wurtzite GaN, defect pair of zinc replacing gallium and fluorine replacing nitrogen (Zn_Ga–F_N), charge 0, spin 1/2, about C1 symmetry, nucleus: Ga with 4 N at 1.94 to 1.95 Å, 3.15 Å from the atom with the most spin
functional: PBEsol on HSE06 geometries
remark: this charge is never the stable one; the isotropic part lacks core polarization
Fermi contact term for ⁶⁹Ga: 81.9 MHz
anisotropic part (A∥ − a_iso)/2 of the ⁶⁹Ga hyperfine interaction: 2.82 MHz

InP (F-43m), ordered alloy with B on 1 of 8 In sites, neutral In7BP8 cell of symmetry F-43m, in shear on (111) along [11-2], other stresses relaxed
functional: RPBE
remark: past the peak, where the crystal may have given way
Cauchy shear stress τ under 26.7% shear deformation: 2.89 GPa

Si₀.₇₅Ge₀.₂₅(001)/SiO₂ interface with Si₀.₇₅Ge₀.₂₅ pseudomorphically strained to Si, Si dangling bond (backed by two Si and one Ge, a centre of the Pb family) with As in place of the Si near the interface, within Si₀.₇₅Ge₀.₂₅, 0.9 Å from interface no. 1
functional: DFT-r2SCAN
remark: one site in one model; not checked against measurements
passivation reaction energy (negative if exothermic) exchanging atoms with grey As and Si (Fermi level at mid-gap of Si0.75Ge0.25): -1.46 eV

polar orthorhombic (Pca21) Hf₀.₅Zr₀.₅O₂ with Ca on 6.25% of the cation sites and compensating vacancies on 3.12% of the O sites, (111) film, -2% biaxial strain, Hf₁₅Zr₁₅Ca₂O₆₂ SQS cell, homogeneous polarization switching via Pbcm with O crossing the cation planes
functional: DFT (LDA)
remark: the same calculation in r2SCAN+rVV10 missed its lab check; real films switch at far lower fields
intrinsic coercive field from the maximum slope of the switching path, forward: 16.6 MV/cm
E_c,int from the path's maximum slope, backward direction: 18.7 MV/cm

amorphous In-Ga-Zn-O (In:Ga:Zn = 2:1:2), O atom (bonded to 2 In and 1 Zn; 3.76 Å from the defect) at two interstitial H from a split H2 (charge 0; as one H on metal and a hydroxyl; the metals nearest to either H are In at 1.9 Å, Zn at 2.4 Å, Zn at 2.4 Å, Zn at 2.5 Å and Zn at 2.5 Å)
functional: HSE06 on r2SCAN geometries
remark: such values missed their lab check; a learned potential made the glass
C_Q (e²qQ/h) of ¹⁷O: 5.27 MHz

diamond-cubic Ge, yttrium at a substitutional site (Y_Ge), at the measured lattice, charge 0, spin 1/2, about C3v symmetry, nucleus: Ge with 3 Ge at 2.51 to 2.52 Å and 1 Y at 3.58 Å, with the most spin
functional: PBEsol on HSE06 geometries
remark: this charge is never the stable one; probably depends on the cell's size; sensitive to the k-mesh
atomic spin population (Voronoi partitioning): 0.119 electrons

Mg-doped monoclinic Hf₀.₅Zr₀.₅O₂ (P21/c) with Mg on 6.25% of cation sites and charge-compensating vacancies on 3.12% of O sites, coherent with the (001) plane of the polar phase at -2% biaxial strain, in its own most stable orientation, one SQS supercell (Hf₁₅Zr₁₅Mg₂O₆₂)
functional: DFT-PBEsol
remark: not checked against measurements
ΔE vs. polar Pca21 film: -42.9 meV per formula unit

trigonal Ta₂N (P3̄1m), Br trapped at a vacancy of N, most favorable of the nonequivalent N sites, Br surrounded by 6 Ta and 3 N, counting the cost of creating the vacancy, chemical potentials of Br from gaseous Br₂ and of N from its elemental phase
functional: RPBE on rescaled r2SCAN geometries
remark: not checked against measurements
energy of solution ΔE_sol (ZPE not included): 8.24 eV
E_sol incl. r2SCAN ZPE: 8.28 eV

an O vacancy near the interface of SiO2 on relaxed Si0.25Ge0.75(001), 4.0 Å into the amorphous SiO2 from interface 1, at a site bonded to 2 Si
functional: DFT-HSE06
remark: one site in one model; this method missed its lab check
A_iso(29Si) of the atom with the highest spin population, q = +1: -1070.2 MHz

amorphous In-Ga-Zn oxide (In:Ga:Zn = 3:2:1), O atom (bonded to 1 In, 2 Ga and 1 Zn at 1.95 to 2.18 Å), defect-free, quenched sample 3
functional: LAK on r2SCAN geometries
remark: such values missed their lab check; a learned potential made the glass
C_Q (e²qQ/h) of ¹⁷O: -3.08 MHz

intermediate in the aqueous oxidation of the Si-H bond of SiH2(OH)-H by H2O2, 3 further explicit waters, etchant at 1 mol/L, multistep oxidation; at this point: adduct
functional: ωB97M-V/SMD//B3LYP-D4
Si-H Wiberg bond order (bond to the leaving group): 0.88
IAO-derived charge of the silicon center: 1.01 e
q_IAO(leaving H): -0.24 e

Ni3Si (Pm-3m), cleavage on the (111) plane, L12 structure, cut between atomic planes 2.00 Å apart, with Ni and Si outermost on both sides
functional: r2SCAN+rVV10 on r2SCAN geometries
remark: not checked against measurements; r2SCAN probably overstates the clean faces' magnetism
work of cleavage into two relaxed (1×1) surfaces: 4.95 J/m²
ideal work of separation W_sep to create two unrelaxed surfaces: 4.98 J/m²
critical stress σ_c for rigid cleavage, estimated at the r²SCAN peak-stress opening: 35.2 GPa

amorphous indium-gallium oxide (3:1 In:Ga), In atom (neighbours O at 2.03, 2.09, 2.13 and 2.24 Å; nearest metal In at 2.90 Å; 2.02 Å from the defect) at an O vacancy with one H 3.4 Å away (charge 0; as H on metal; the missing O was bonded to 2 In and 1 Ga; the metals nearest to the vacant site are In at 2.0 Å, In at 2.1 Å, In at 3.4 Å, In at 3.5 Å and In at 3.7 Å)
functional: DFT-r2SCAN
remark: a learned potential made the glass; this form is never the stable one in HSE06
N_s↑ − N_s↓ in the atom's PAW sphere: 0.048 electrons
spin-up minus spin-down p occupancy of the atom's PAW sphere: 0.052 electrons
n_d↑ − n_d↓ in the atom's PAW sphere: 0.014 electrons

SiO₂(101) surface (α-cristobalite) bearing 4.9 OH/nm² as single silanols, reaction O-SiH2(NEt2)* + OH → O-SiH2(OH)* + NEt2 (ligand's substitution by a radical; following O-H* + SiH2(NEt2)2 → O-SiH2(NEt2)* + HNEt2; the grafted Si is bonded to one O of the surface), lateral cell area of 1.63 nm²
functional: rev-vdW-DF2//r2SCAN+rVV10
remark: not checked against measurements
reaction energy ΔE, separated reactants → separated products: -1.33 eV
reaction energy ΔE, separated reactants → separated products, at the most favorable site found: -1.62 eV
reaction energy from separated reactants to adsorbed products, before desorption: -2.10 eV
desorption energy of the gaseous product: 0.77 eV

ZrAl3 (I4/mmm), D023 structure, in shear on (001) along [010], other stresses relaxed
functional: DFT-r2SCAN
initial shear modulus: 93 GPa

otherwise clean AlN(10-10), reaction Ga(CH3)3(g) + NH2* → NH(Ga(CH3)2)* + CH4(g) (exchange with a surface group; the two bonds swap partners) at a surface Al atom, a neighbouring N bears H, 1.23 nm² cell
functional: HSE06-D3(BJ)//r2SCAN+rVV10
remark: not checked against measurements; other bonds change too; the reference surface relaxed to a lower form; the surface rearranged as it relaxed
reaction energy ΔE, separated reactants → separated products: -1.81 eV
reaction energy from separated reactants to adsorbed products, before desorption: -1.53 eV

Langmuir–Hinshelwood step HCOOH* + O* → HCOO* + OH* on the (110) surface of Mo precovered with 6.2 O per nm², lateral cell area: 1.12 nm²
functional: harmonic transition-state theory on rev-vdW-DF2
remark: this method missed its lab check on clean surfaces' barriers; the layer rearranges into a higher form than its reference, and a lower one may exist
log10 of the forward rate constant in s⁻¹ at 200 °C, per site at unit coverages: 11.5
log10 of the forward rate constant in s⁻¹ at 300 °C, per site at unit coverages: 11.7
log10 of the forward rate constant in s⁻¹ at 400 °C, per site at unit coverages: 11.9

4H-SiC (P6₃mc), defect pair of a carbon monovacancy and phosphorus replacing silicon (V_C–P_Si), C k site and Si k site, total magnetization 1 μB at defect charge +2 and 0 μB at +1, relaxed to a metastable local minimum at charge +1
functional: HISS
remark: such values missed their lab check
luminescence band width at 0 K for capture of an electron by the defect with charge +2: 0.40 eV
FWHM at 0 K of the luminescence from hole capture by a centre of charge +1: 0.41 eV

polar orthorhombic (Pca21) ZrO₂ with Sc on 12.5% of the cation sites and compensating vacancies on 3.12% of the O sites, (001) film with ε_xx = ε_yy = -2% in the film plane, one Zr₂₈Sc₄O₆₂ SQS supercell, all polar units switched together via the tetragonal phase
functional: r2SCAN+rVV10
remark: not checked against measurements; the polar phase is strongly distorted
energy difference between the reversed and initial states at fixed dopant positions: 7.6 meV per formula unit
c-axis spontaneous polarization, half the polarization change on switching: 38.2 μC/cm2

zinc-blende SiGe, gold replacing silicon (Au_Si), atomically ordered alloy, net magnetization 1 μB/cell (q = 0), 0 μB/cell (q = -1)
functional: DFT-r2SCAN
remark: the spin is unsure; such barriers missed their lab check, and real ones can be far lower
non-radiative electron-capture barrier by Marcus theory, starting from charge state 0: 0.52 eV

gas-phase ligand exchange Ni(Me-amd)2 + SiH2Cl2 → Ni(Me-amd)Cl + SiH2ClN(C(CH3)(NCH3))(CH3), Me-amd: N,N'-dimethylacetamidinate
functional: ωB97X-D3(BJ)
bond length r(Ni–N) (reactant 1, reacting bond): 1.92 Å
Ni–N Mayer bond order in the first reactant (reacting bond): 1.21
q_Hirshfeld(Ni) in the first reactant: 0.18 e
length of the silicon–chlorine bond that reacts in the second reactant: 2.04 Å
Mayer bond order of the reacting Si-Cl bond in the second reactant: 1.18
Hirshfeld partial charge on the Si atom of the second reactant: 0.35 e

Ti–O bond cleavage by HF in the titanium silicate cluster model Ti(OSiH₃)₂(OH)-OSiH₃ in aqueous solution, 3 additional explicit waters, etchant concentration 1 mol/L, via initial coordination of the entering group to the metal
functional: ωB97M-V/C-PCM//B3LYP-D4
remark: this method missed its lab check; includes the metal's uptake of water; the metal may hold too few waters; forms with a further bridge, which can be much lower, were left out
free energy of the pre-reaction complex with respect to the isolated reactants at 25 °C: 5.3 kJ/mol
Gibbs energy of activation for TS1 measured from the separated reactants (Ti-F formation and H transfer, 25 °C): 35.5 kJ/mol
Gibbs energy change at 25 °C from the separated reactants to the first intermediate (bond uncleaved, metal bearing a new group other than water): -35.2 kJ/mol
relative Gibbs energy of TS2 (hydrogen transfer, 25 °C, separated reactants as zero): 17.9 kJ/mol
Gibbs energy of the 2nd intermediate with respect to the infinitely separated reactants at 25 °C (bond retained, new group other than water coordinated to the metal): -6.3 kJ/mol
free energy of the third transition state (Ti-O bond breaking) with respect to the isolated reactants at 25 °C: 16.4 kJ/mol

amorphous indium-gallium oxide (1:2 In:Ga), Ga atom (bonded to 4 O; 3.62 Å from the defect) at an O vacancy (charge +2; the missing O was bonded to 3 Ga; nearest metals Ga at 1.9 Å, Ga at 2.2 Å, Ga at 2.6 Å, In at 2.8 Å and Ga at 3.1 Å)
functional: DFT-r2SCAN
remark: such values missed their lab check; a learned potential made the glass; includes a lasting rearrangement of the glass
⁷¹Ga NMR quadrupolar coupling parameter C_Q: 12.4 MHz
asymmetry parameter of the nuclear quadrupole interaction: 0.76

reaction NiCl₂* + H* → NiCl* + HCl* on Al-terminated NiAl(100)
functional: rev-vdW-DF2
remark: this method missed its lab check; freeing the products takes more than this barrier; only an estimate, as no saddle converged; a reactant or product has no intact minimum
transition-state energy relative to the separately adsorbed reactants: 2.12 eV

XeF2 adsorbed on bare monoclinic HfO2(001), coverage 0.95 per nm², intact
functional: ωB97M-V//r2SCAN+rVV10
remark: not checked against measurements; the surface is metastable, as it has a lower form; at best metastable, as a reacted form is lower in r2SCAN+rVV10
adsorption energy, negative when adsorption is favourable: -0.96 eV

zinc-blende GaP, chromium replacing gallium (Cr_Ga), charge -2, spin 5/2, about Td symmetry, nucleus: Ga with 4 P at 2.31 to 2.38 Å, 3.83 Å from the atom with the most spin, mean of 12 alike
functional: PBEsol on HSE06 geometries
atomic spin population (Voronoi partitioning): 0.031 electrons

m-phase HfO₂(001) on an amorphous SiO₂ layer, O atom (bonded to 1 H at 0.97 Å and 2 Hf at 2.03 to 2.18 Å; bonded to the added H; 0.1 Å into the monoclinic HfO2 from the interface) at an O vacancy with added 2 H (charge +4; 0.5 Å into the amorphous SiO2 from the interface) in a stack
functional: HSE06 ΔSCF
remark: atoms' shifts narrowly missed their lab check; one small model of the interface; atoms move off their sites; the passivant doesn't stay bonded at the defect
O 1s binding energy shift with respect to the same atom without the defect: 3.74 eV

amorphous In-Ga-Zn oxide (In:Ga:Zn = 1:4:1), O atom (bonded to 2 Ga and 1 Zn; 3.09 Å from the defect) at an O vacancy (charge 0; the missing O was bonded to 3 Ga; nearest metals Ga at 2.2 Å, Ga at 2.3 Å, Ga at 2.3 Å, Zn at 2.8 Å and Ga at 3.1 Å)
functional: HSE06 on r2SCAN geometries
remark: such values missed their lab check; a learned potential made the glass; includes a lasting rearrangement of the glass
C_Q (e²qQ/h) of ¹⁷O: -5.36 MHz

Mo at the Ir/TiN coincidence phase boundary with (111) planes facing each other and Ti-terminated TiN, minimum-energy site, areal solute density 1/1.02 nm⁻², commensurate 16:13 surface cells, θ = 13.9°, ε(TiN) = 0.8%, 0.8%
functional: DFT-r2SCAN
remark: an idealized interface, with no sites tried inside the TiN
shortest Mo–Ir interatomic distance involving the solute: 2.68 Å
Q_Bader(Mo solute): 1.20 e
Hirshfeld-projected local moment on the Mo impurity atom: 0.00 μB
Voronoi volume V_V of solute Mo: 14.2 Å^3

[Ru(C₂H₈N₂)(H₂O)₄]²⁺(aq) ⇌ [Ru(C₂H₈N₂)(OH)(H₂O)₃]⁺(aq) + H⁺(aq), ligand, in any protonation state: ethylenediamine
functional: PBE0-D3(BJ)/SMD//B3LYP-D4 with 12 explicit outer waters
remark: the same calculation in ωB97M-V/SMD missed its lab check; the method's mean absolute error on like measurements is 2.2 log units
negative base-10 logarithm of the acid dissociation constant at 25 °C: 6.7

WF₆/Re(0001), clean surface, molecular adsorption, coverage 0.95 nm⁻²
functional: r2SCAN+rVV10
remark: this method missed its lab check; partly dissociated, with a bond stretched by over 18%; at best metastable, as a reacted form is lower in r2SCAN+rVV10
adsorption energy, negative when adsorption is favourable: -1.26 eV

sphalerite ZnTe, germanium replacing zinc (Ge_Zn), neutral point defects, number density 1·10²⁰ cm⁻³
functional: r2SCAN + T-matrix and Boltzmann transport
remark: this method missed its lab check
κ_lat at room temperature with boundary scattering (L = 20 nm): 2.33 W/(m K)
κ_lat at room temperature with boundary scattering (L = 100 nm): 4.06 W/(m K)
κ_lat at room temperature with boundary scattering (L = 1000 nm): 5.93 W/(m K)